formula  case  functional  remark  0→1 transition wavenumber (Morse oscillator estimate) [cm⁻¹]
amorphous SiO2 with a surface OH density of 4.1 nm⁻²  band of the O-H stretch of hydrogen-bonded OH bonded to Si (the lower in wavenumber of 2 such; one mode per cell) at the reacting site before the step O-H* + SiMe2(NMe2)2 → O-SiMe(NMe2)2* + CH4, computational cell 1.5 nm² in area  r2SCAN+rVV10  such values missed their lab check in r2SCAN+rVV10; one small patch, and a learned potential made the glass; rough for a hydrogen-bonded group  3197
β-Si3N4(0001) with 6.0 NH2 and 6.0 NH per nm²  band of the symmetric N-H stretch of hydrogen-bonded NH2 bonded to Si (one mode per cell) at the reacting site before the step N-MoCl4* + NH3 → N-MoCl3(NH2)* + HCl (earlier: MoCl5 binds at N-H and loses Cl as HCl; one surface proton had also moved), 1.5 nm² cell  r2SCAN+rVV10  such values missed their lab check in r2SCAN+rVV10; rough for a hydrogen-bonded group  3307